1. ordered Li₂Se₀.₅S₀.₅ in P4/mmm: SCAN E_mix (ref. Li₂S and Li₂Se, both Fm3̄m) 6.729 meV per atom